HSE06 on r²SCAN geometries run on amorphous InGaZnO4, O atom (neighbours Ga at 1.87 Å (which has 3 O), Zn at 1.98 Å (4 O), Zn at 2.01 Å (4 O), Zn at 2.11 Å (6 O); 2.68 Å from the defect) at an O vacancy (charge +1; the missing O was bonded to 1 In, 1 Ga and 1 Zn; nearest metals Ga at 1.7 Å, Zn at 2.1 Å, In at 2.2 Å, Zn at 2.8 Å and Zn at 3.0 Å) (remark: not checked against measurements; a learned potential made the glass; this form is never the stable one in HSE06) finished: ¹⁷O isotropic hfcc = -34.3 MHz, smallest-magnitude ¹⁷O A-tensor principal component = -24.2 MHz, ¹⁷O hyperfine tensor eigenvalue of second-largest magnitude = -24.6 MHz, principal value of A(¹⁷O) with the largest magnitude = -54.0 MHz